DFT results

With HSE06 ΔSCF on r2SCAN+rVV10 geometries, we obtain for a surface N atom (bonded to H and 2 Si; 0.3 Å below the adsorbate-free surface's top heavy atom) beside reacted H2O (split into OH (on Si) and H (on N)) on pristine (0001) facet of β-phase Si$_{3}$N$_{4}$ (adsorbed at a surface density of 0.67 × 10¹⁴ per cm²) (remark: its lab check passed, but had no case like this; the surface is metastable, as it has a lower form; other products may be lower) a binding energy E$_{b}$ of the nitrogen 1s level with respect to the vacuum level of the surface without adsorbates (calibrated to one measured line) of 403.42 eV and a XPS chemical shift of N 1s from the substrate component of 0.76 eV.